Calculated properties

Q: What does hybrid DFT (HSE06) give for In at a substitutional site neighboring In at a substitutional site in diamond cubic silicon (Fd-3m) (net spin moment: 0 μB for charge 0, 1 μB for charge -1) (remark: from an extrapolated curve; such barriers missed their lab check, and real ones can be far lower)?
A: The classical electron-capture energy barrier from the crossing of the configuration-coordinate curves, initial charge 0 is 0.02 eV.

Task: estimate the DFT (r2SCAN) result for a Se monovacancy neighboring a Re-for-W substitution in 2H-tungsten diselenide (2H stacking, cell parameters taken from experiment, defect charge +1) (remark: such values missed their lab check, which had only other elements).
Answer: ΔE_B(W 4f) relative to the perfect crystal (initial state, mean of 2 atoms 2.5 Å from the defect centre) 0.56 eV, ΔE_B(Se 3d) relative to the perfect crystal (initial state, mean of 2 atoms 2.6 Å from the defect centre) 0.57 eV, ΔE_B(Se 3d) w.r.t. perfect bulk (initial-state approx., 1 atom, 2.7 Å from defect center) 0.51 eV, ΔE_B(Se 3d) relative to the perfect crystal (initial state, mean of 2 atoms 3.4 Å from the defect centre) 0.38 eV, ΔE_B(W 4f) relative to the perfect crystal (initial state, mean of 2 atoms 3.5 Å from the defect centre) 0.47 eV and ΔE_B(Se 3d) relative to the perfect crystal (initial state, mean of 2 atoms 3.5 Å from the defect centre) 0.68 eV

Q: What does rev-vdW-DF2 give for HfCp2N adsorbed on Hf/N-terminated HfN(100) (remark: an adsorbate's ring lies on the surface, and has nearly left its metal)?
A: The Hf-H bond length of the adsorbed species is 2.07 Å, the C-H bond length of the adsorbed species is 1.17 Å and the Hf-N bond length of the adsorbed species is 1.90 Å.

Q: What does LC-ωPBE-D3(BJ)/SMD//B3LYP-D4 give for the Si-Si oxidation step for Si in HCl/H2O2/H2O solution (cluster model: SiHF2-SiH3) (multi-step oxidation pathway, 3 extra explicit waters, 1 mol L⁻¹ pre-associated etchant) (remark: this method missed its lab check)?
A: The effective activation Gibbs energy at 25 °C (maximum rise above the lowest preceding minimum, reactants included) is 93.0 kJ/mol and the common logarithm of the transition-state theory (TST) rate per bond per second with 1 molar pre-associated etchant at 25 °C is -3.5.

Task: estimate the r²SCAN+rVV10 result for the band of the Si-N stretch of NH2 bonded to Si (2 modes per cell) at the reacting site before the step N-H* + SiMe3Cl → N-SiMe2Cl* + CH4 on β-Si3N4(0001) surface terminated with 6.0 NH2 and 6.0 NH per nm² (cell covering 1.5 square nanometres) (remark: not checked against measurements).
Answer: I_IR per cell (E ⊥ surface) 44 km/mol

Task: estimate the DD-PBE0 on HSE06 geometries result for a P-for-C substitution neighboring a F-for-C substitution in 4H-silicon carbide (4H polytype, charge +1, spin 1/2, on the quasi-cubic site of C and the quasi-cubic site of C, about C1 symmetry, nucleus: P with 4 Si at 2.16 to 2.24 Å, part of the defect, 3.54 Å from the atom with the most spin) (remark: the isotropic part lacks core polarization).
Answer: isotropic component of the phosphorus-31 hyperfine tensor 55.1 MHz and ³¹P anisotropic hyperfine coupling constant b (A∥ = a + 2b) 6.48 MHz

Q: What does PW6B95-D3(BJ)//ωB97X-D3(BJ) give for the gas-phase ligand-exchange reaction RhH(CO)4 + Ga(CH3)3 → Rh(CH3)(CO)4 + GaH(CH3)2 (remark: not checked against measurements)?
A: The molar reaction enthalpy Δ_rH at T = 298 K is 61.2 kJ/mol.

Q: What does r²SCAN on HSE06 geometries give for a N-for-O substitution neighboring a N-for-O substitution in cubic yttrium oxide (Ia-3) (charge +1, spin 1/2, about C2 symmetry, nucleus: Y with 4 O at 2.25 Å and 2 N at 2.27 Å, 2.27 Å from the atom with the most spin) (remark: the isotropic part lacks core polarization)?
A: The isotropic HFCC of ⁸⁹Y is 5.93 MHz and the ⁸⁹Y dipolar hyperfine coupling constant T (A∥ = A_iso + 2T) is -0.18 MHz.

Task: estimate the LAK on r²SCAN geometries result for an O atom (bonded to 2 Ga at 1.81 to 1.83 Å) (the higher in coupling of 2 such) in amorphous In-Ga oxide (In:Ga = 1:5) (defect-free, quenched sample 6) (remark: such values missed their lab check; a learned potential made the glass).
Answer: C_Q (e²qQ/h) of ¹⁷O 5.37 MHz

Q: What does hybrid DFT (HSE06) give for interstitial Pd in α-germanium selenide (Pnma) (using elemental reference phases for the atomic chemical potentials) (remark: a lower state may be missing; a hybrid suits this metal reservoir poorly; not checked against measurements)?
A: The formation energy with the Fermi level at midgap is 0.17 eV, the favored charge state for the Fermi level at the gap center is 0.00 e, the defect formation energy at the valence band maximum (q = +2) is -0.49 eV, the defect formation energy at the valence band maximum (q = +1) is -0.21 eV and the defect formation energy at the valence band maximum (q = 0) is 0.17 eV.

Q: What does harmonic transition-state theory on rev-vdW-DF2 give for *Ta(CH3O)4(NH3) → *Ta(CH3OH)(CH3O)3(NH2) on ε-TaN(10-11) (N-terminated) (remark: this method missed its lab check on barriers)?
A: The lg(k_fwd/s⁻¹) at 200 °C is 3.4, the lg(k_fwd/s⁻¹) at 300 °C is 5.1, the lg(k_fwd/s⁻¹) at 400 °C is 6.4 and the log10(k_rev/s⁻¹) at 300 °C is 8.5.

Task: estimate the r²SCAN+rVV10 result for the reaction O-H* + SiMe2Cl2 → O-SiMe2Cl* + HCl (first ligand exchange) on amorphous SiO2 with a surface OH density of 4.1 nm⁻² (calculated in a cell of 1.45 square nanometers) (remark: one patch of a glass that a learned potential made).
Answer: energy of the slab's highest occupied state with respect to vacuum prior to reaction -8.14 eV, vacuum-referenced LUMO level of the slab prior to the reaction -1.94 eV and surface-normal dipole of the simulation cell at the TS minus that of the surface before reaction (positive outwards) -0.12 e Å

Q: What does r²SCAN ΔSCF on r²SCAN+rVV10 geometries give for a C atom (in CO; bonded to O, and to 3 Ir of the surface) of the adsorbed product of the step CCTBA → CO* + C11H10Co2O5* (CCTBA dissociates at its Co-C bond) on bare Ir(111) (coverage 0.98 per nm²) (remark: its lab check passed, but had no case like this; the product may have lower forms)?
A: The C 1s binding energy (referenced to the Fermi level, calibrated to one measured line) is 285.45 eV.

Task: estimate the r²SCAN ΔSCF on r²SCAN+rVV10 geometries result for an O atom (bonded to C, and to Si of the surface; accepting an H bond from O) of intact adsorbed butanal on amorphous Si2N2O surface bearing 1.7 NH2, 3.4 OH and 3.4 NH nm⁻² (surface coverage 0.85 nm⁻²) (remark: not checked against measurements; one small patch, and a learned potential made the glass; the surface is metastable, as it has a lower form).
Answer: core-level O 1s binding-energy shift (relative to O bonded to C in gaseous butanal) -1.27 eV, initial-state part of the O 1s shift (relative to O bonded to C in gaseous butanal) 0.26 eV and final-state (screening) part of the O 1s shift (relative to O bonded to C in gaseous butanal) -1.53 eV

Q: What does DD-PBE0 on HSE06 geometries give for Ge on Al's site next to Zn on Al's site in wurtzite AlN (P63mc) (charge +1, spin 1/2, about C1 symmetry, nucleus: Al with 4 N at 1.87 to 1.90 Å, 1.9 Å from the atom with the most spin, the lower in isotropic coupling's size of 2 such) (remark: the isotropic part lacks core polarization)?
A: The ²⁷Al Fermi contact coupling A_iso is -23.3 MHz and the b(²⁷Al) = (A_∥ − A_iso)/2 is 0.94 MHz.

Q: What does r²SCAN+rVV10 give for the reaction In-O + HCl → In-Cl + H-O of one molecule with one In-O bond in amorphous InGaZnO4 (at one 2.12 Å bond picked for a low transition state, with the attacked In bonded to 6 O, and the leaving O to 1 Zn and 2 In at angles of 116° and 138° to the bond, in the product) (remark: a learned potential made the glass; other bonds change too; the molecule falls apart with no barrier)?
A: The In–O distance for the scissile bond (attacked to departing atom) is 2.81 Å, the In···Cl separation of the attacked centre and the guest molecule's Cl is 2.63 Å, the Cl(molecule)–H(transferred) distance is 2.14 Å and the d(O_leaving–H_transferred) is 0.97 Å.

Task: estimate the DFT (r2SCAN) result for H_i in a-In-Sn-O (In:Sn = 5:1) (H bound to a pair of In atoms at distances of 1.84 and 1.84 Å, q = -1, no O closer to H than the one at 2.45 Å) (remark: a learned potential made the glass; this method's wavenumbers just missed their lab check).
Answer: maximum harmonic vibrational wavenumber of H 1757 1/cm and net charge on H by Bader partitioning -0.42 e

Q: What does r²SCAN + one-dimensional multiphonon theory with HSE06 coupling give for a N-for-O substitution in ferroelectric orthorhombic hafnium oxide (3-coordinate O site, mean O–Hf bond length 2.10 Å, spin-only moments 1 μB (charge +2) and 0 μB (charge +1), charge +2 in a higher-lying local minimum) (remark: from an extrapolated curve; other routes probably dominate; such values missed their lab check badly, and real capture can be far faster)?
A: The hole capture cross-section σ_p at room temperature via direct multiphonon emission, defect charge q = +1 before capture is 3.5e-19 cm².

Q: What does LAK on r²SCAN geometries give for an O atom (bonded to 2 In and 1 Ga at 1.87 to 2.11 Å) in amorphous oxide of In and Ga in the atomic ratio 1:2 (defect-free, melt-quenched sample 8) (remark: such values missed their lab check; a learned potential made the glass)?
A: The C_Q (e²qQ/h) of ¹⁷O is 5.03 MHz.

Task: estimate the RPBE//r²SCAN+rVV10 result for the etch step (*Ge)(*GeH)Ge(OH)2 + H2O(g) → (*GeH)Ge(OH)3 + *GeH (H2O breaking the Ge-Ge back bond; once the site has reacted with 1 H2O) on Ge(110), with one H on each top Ge atom (1.36 nm² cell) (remark: r2SCAN+rVV10 missed its lab check on barriers).
Answer: activation energy from the adsorbed state 0.92 eV, barrier height relative to the separated reactants 0.75 eV and ΔE‡_rev 1.16 eV

Task: estimate the TASK result for an O vacancy near the interface of amorphous HfO2 on monolayer WSe2 (site in the amorphous HfO2 film, 6.3 Å off interface 1, CN = 3 (Hf)) (remark: one site in one model; a nearby site is lower; a lower state of another sort isn't counted; includes a wider rearrangement of the stack; not converged with the cell's size; a lower structure may be missing; the same calculation in HSE06 missed its lab check).
Answer: effective Hubbard correlation energy U of the defect at charge +1 -0.21 eV

Q: What does r²SCAN+rVV10 on rescaled rev-vdW-DF2 geometries give for the Ru(10-11) slab with a single Mn-for-Ru substitution at 0.3 Å depth (remark: the same calculation in rev-vdW-DF2 missed its lab check on pure metals)?
A: The E_sub (vs. free Mn atom and solid Ru) is -3.92 eV and the solute segregation energy (zero at the corresponding site 4.4 Å deep, negative where this site is more stable) is -0.50 eV.

Q: What does r²SCAN with semicore states give for an O atom (bonded to 2 In and 2 Zn at 2.02 to 2.46 Å) in amorphous In-Zn oxide (In:Zn = 1:2) (defect-free, quenched sample 5) (remark: such values missed their lab check; a learned potential made the glass)?
A: The C_Q (e²qQ/h) of ¹⁷O is -2.28 MHz.

Q: What does LAK on r²SCAN geometries give for an In atom (bonded to 5 O; to 6 O without the defect; 3.92 Å from the defect) at an O vacancy holding two H (charge +2; as one H on metal and a hydroxyl; the missing O was bonded to 1 In and 2 Ga; nearest metals Ga at 1.8 Å, Ga at 2.0 Å, In at 2.6 Å, In at 3.3 Å and In at 3.3 Å) in amorphous oxide of In and Ga in the atomic ratio 2:1 (remark: such values missed their lab check, which had only other elements; a learned potential made the glass; includes a lasting rearrangement of the glass; the sign means little, as η is near 1)?
A: The nuclear quadrupole interaction constant C_Q(¹¹⁵In) is 93 MHz.